| formula | system | theory | remark | result |
|---|---|---|---|---|
| Mo(C₆H₆)₂(g) + 2 SiCl₄(g) + 4 H₂(g) → MoSi₂(s) + 2 C₆H₆(g) + 8 HCl(g) | - | RPBE//rev-vdW-DF2 | this method missed its lab check, putting depositions too far uphill | reaction free energy at 200 °C with each gas at 1 bar -0.03 eV |
| reaction Ru(Me-amd)2(CO)2(g) + 4 HCOOH(g) → Ru(s) + 4 HCN(g) + 10 CO(g) + 11 H2(g) | Me-amd: N,N'-dimethylacetamidinate | RPBE//rev-vdW-DF2 | this method missed its lab check, putting depositions too far uphill | reaction free energy at 200 °C with each gas at 1 bar -0.11 eV |
| reaction Al(C2H5)3(g) + 1/3 [CuI]3(g) → Cu(s) + Al(C2H5)2I(g) + 1/2 C2H4(g) + 1/2 C2H6(g) | - | r2SCAN+rVV10//rev-vdW-DF2 | this method missed its lab check, putting depositions too far uphill | reaction free energy at 200 °C with each gas at 1 bar -1.41 eV; reaction free energy at 300 °C with each gas at 1 bar -1.48 eV; reaction free energy at 400 °C with each gas at 1 bar -1.54 eV |